Simulation summary

When the reaction Ru(tmm)(CO)3* + O* → Ru(tmm)(CO)2* + CO2* on Ru(0001) (tmm: trimethylenemethane) is calculated with harmonic transition-state theory on optB88-vdW//rev-vdW-DF2 (remark: the same calculation in rev-vdW-DF2 missed its lab check on barriers; only an estimate, as no saddle converged), the log10 of the forward rate constant in s⁻¹ (200 °C, per site at unit coverages) is -3.5, the log10 of the forward rate constant in s⁻¹ (300 °C, per site at unit coverages) is -0.6, the log10 of the forward rate constant in s⁻¹ (400 °C, per site at unit coverages) is 1.3 and the log10 of the backward rate constant in s⁻¹ (300 °C, per site at unit coverages) is 4.8.